When the (1 0 0) surface plane of PdTa8 (space group I4/mmm) (4.8 Å thick film) is calculated with EAM (force field), the surface energy is 2.49 J/m2.